Simulation summary

* germanium, S–Ga defect pair (S_Ge–Ga_Ge), at the measured lattice, charge 0, spin 1/2, about C3v symmetry, nucleus: Ge with 4 Ge at 2.45 to 2.46 Å, 3.94 Å from the atom with the most spin, mean of 6 alike: PBEsol on HSE06 geometries (remark: the cell is far too small for this state; sensitive to the k-mesh; rough, as it's sensitive to the k-mesh; the isotropic part lacks core polarization) isotropic ⁷³Ge hyperfine constant -17.4 MHz, anisotropic ⁷³Ge hyperfine coupling constant b (A∥ = a + 2b) -0.36 MHz